DFT results

TiPtAu [P4/nmm, no. 129]; HSE06 hybrid DFT; ΔH_f: -0.83 eV per atom